Computed values

r²SCAN + T-matrix and Boltzmann transport predicts that Te on C's site in 4H-SiC in P63mc (4H polytype, quasi-cubic (k) C site, neutral, 1e20 defects/cm³, 300 K, relaxation-time approximation) (remark: this method missed its lab check) has a frequency up to which the spectral thermal conductivity integrates to 50% of κ_lat of 2.4 THz and a phonon MFP Λ at κ_cum/κ_L = 50% of 820 nm.